DFT results

With TPSS, we obtain for CaFeRuNi3 (space group P6/mmm) (1/1 superlattice) (remark: doubtful: it includes the strain energy of another functional's geometry) an enthalpy of formation of 0.12 eV per atom.